Within RPBE on r²SCAN geometries, Al migration by the vacancy mechanism in TaC (Fm-3m) (on C's site, paired with a vacancy of C) (remark: not checked against measurements; activation energies built on it missed their lab check) is found to have a migration barrier (in all three dimensions) of 2.10 eV and a top of the highest hop in which the guest moves (above the lowest guest-vacancy pair) of 2.09 eV. An Al vacancy in Pt₂Al₃ (P3̄m1) was studied in RPBE (remark: the same calculation in r2SCAN missed its lab check on diffusion in compounds), where its migration barrier (in the basal plane) equals 1.09 eV, its activation energy of diffusion, formation plus migration (in the basal plane, stoichiometric crystal at 300 °C) equals 2.55 eV, its migration barrier counted from the lowest metastable state on its path (in the basal plane) equals 0.70 eV, its migration barrier (along c) equals 1.13 eV and its activation energy of diffusion, formation plus migration (along c, stoichiometric crystal at 300 °C) equals 2.59 eV. Vacancy-mediated Mg diffusion on the Ta sublattice in WC-type tantalum(III) nitride (path: the lowest for long-range travel within one plane) was studied in RPBE (remark: not checked against measurements), where its migration barrier equals 3.12 eV, its migration volume (positive if pressure raises the barrier) equals 0.1 Å³, its slope of the migration barrier with tensile biaxial strain in the (001) plane equals -43 meV/%, its slope of the migration barrier with tensile strain under uniaxial stress along [100] (minimum over orientations) equals -47 meV/% and its slope of the migration barrier with tensile strain under uniaxial stress along [100] (maximum over orientations) equals 39 meV/%. Ruᵢ migration in dititanium nitride (P4₂/mnm) was studied in HSE06 on r²SCAN geometries (remark: not checked against measurements; a lower, disordered structure isn't counted; a hybrid on so coarse a k-mesh is unreliable in a metal), where its migration barrier (along [001]) equals 0.33 eV. Niᵢ migration in zirconium (P6₃/mmc) was studied in r²SCAN (remark: not checked against measurements; activation energies built on it missed their lab check), where its migration barrier (in all three dimensions) equals 0.29 eV. Within HSE06, Cuᵢ migration in diamond cubic elemental silicon (path: the lowest for long-range travel, charge +1) is found to have a migration barrier of 0.15 eV. Mo migration by the interstitial mechanism in TiB2 (P6/mmm) was studied in optB86b-vdW on r²SCAN geometries (remark: not checked against measurements), where its migration barrier (within the (001) plane) equals 1.00 eV, its migration barrier (in all three dimensions) equals 1.96 eV, its energy of the true interstitial above the lowest form, where it takes a host atom's site equals 0.26 eV and its migration barrier as a true interstitial, never resting on a host atom's site equals 0.74 eV. Within PBEsol, the Si adatom on Si/Zr-terminated CuAl2-type Zr2Si(211) (ideal cut, lowest-energy termination) (remark: the same calculation in r2SCAN missed its lab check on pure metals' adatoms; this ideal face wouldn't be stable in equilibrium; the path runs obliquely to this direction) is found to have a migration barrier (along [-111]) of 1.73 eV and a migration barrier (across [-111]) of 1.73 eV. Within PBEsol on r²SCAN geometries, V_Al migration in titanium trialuminide (I4/mmm) (self-diffusion) (remark: not checked against measurements; an upper bound; activation energies built on it missed their lab check) is found to have a migration barrier (within the (001) plane) of 0.73 eV and a upper bound on the migration barrier (in all three dimensions) of 1.17 eV. diffusion of the Ti vacancy along the coincidence interface of C54 TiSi2(001) with bcc Ta(110) (matched at 6:15 surface cells, rotated by 10.7°, Ta strained by 1.6% and 0.2%, with a the shortest axis and c the longest) was studied in PBEsol (remark: the same calculation in r2SCAN missed its lab check; an idealized interface; may depend on the cell's width), where its migration barrier (along [110]) equals 2.60 eV, its migration barrier (in the plane, perpendicular to [110]) equals 2.60 eV, its migration barrier in the easiest direction minus the bulk's equals -1.24 eV and its migration barrier in the easiest direction minus the bulk's, plus the segregation energy equals -3.54 eV. Within PBEsol, Hf migration by the vacancy mechanism in monoclinic ZrO2 (P21/c) (path: the lowest for long-range travel along one line, on Zr's site, paired with a vacancy of Zr, charge -4) (remark: not checked against measurements) is found to have a migration barrier of 2.73 eV. diffusion of the Sc vacancy along the Σ5 (210)[001] symmetric tilt grain boundary in L12 Al3Sc was studied in r²SCAN (remark: not checked against measurements), where its migration barrier (along [001]) equals 2.15 eV, its migration barrier (along [1-20]) equals 2.59 eV, its migration barrier in the easiest direction minus the bulk's equals -1.72 eV and its migration barrier in the easiest direction minus the bulk's, plus the segregation energy equals -2.04 eV. Within r²SCAN, H migration by the interstitial mechanism in wurtzite BeO (P63mc) (path: the lowest for long-range travel within one plane, charge +1) (remark: not checked against measurements) is found to have a migration barrier of 0.70 eV. Within HSE06, Arᵢ migration in 3C-carborundum (path: the lowest for long-range travel, charge 0) (remark: not checked against measurements) is found to have a migration barrier of 1.61 eV, a migration volume (positive if pressure raises the barrier) of 3.0 Å³, a slope of the migration barrier with tensile biaxial strain in the (001) plane (minimum over orientations) of -82 meV/%, a slope of the migration barrier with tensile biaxial strain in the (001) plane (maximum over orientations) of -31 meV/%, a slope of the migration barrier with tensile strain under uniaxial stress along [110] (minimum over orientations) of -173 meV/% and a slope of the migration barrier with tensile strain under uniaxial stress along [110] (maximum over orientations) of 86 meV/%. Within RPBE, a Cu vacancy in Cu₂Al₃ (P3̄m1) (remark: the same calculation in r2SCAN missed its lab check on diffusion in compounds; a lower path may exist) is found to have a migration barrier (in the basal plane) of 1.32 eV, an activation energy of diffusion, formation plus migration (in the basal plane, stoichiometric crystal at 300 °C) of 1.49 eV, a migration barrier (along c) of 1.56 eV and an activation energy of diffusion, formation plus migration (along c, stoichiometric crystal at 300 °C) of 1.73 eV. Li diffusion by exchange with a vacancy in ruthenium monoaluminide (Pm3̄m) (substitutional on the Ru site, paired with V_Ru) was studied in r²SCAN (remark: not checked against measurements; an upper bound; activation energies built on it missed their lab check), where its migration barrier (in all three dimensions) equals 2.29 eV and its top of the highest hop in which the guest moves (above the lowest guest-vacancy pair) equals 1.13 eV.